Calculated properties

1. (0001) hexagonal close-packed tin surface, 21.3 Å thin film: HSE06 calculated band gap 0.0 eV [experiment: bulk Sn (α): band gap = 0.0 eV (0 K, direct)]
2. BeZnTe2 (Pmc21): HSE06 average volume per atom 26 Å³/atom
3. Zr5Al3 (I4/mcm): r2SCAN cell parameter a 11.07 Å, unit-cell edge length c 5.389 Å, density 5.406 g/cm^3, average nearest-neighbor distance ⟨d_NN⟩ 2.846 Å, smallest interatomic separation 2.695 Å [experiment: a = 11.049, c = 5.396 Å (W5Si3 type); Zr5Al3 (phase not stated): density = 5.392 g/cm³ (X-ray density)]
4. CsTe2O6 (Fd-3m), neutral missing O atom (v_{O}), simulation box of 36 atoms: r2SCAN DOS within ~0.4 eV of E_F 0.044 states/eV per atom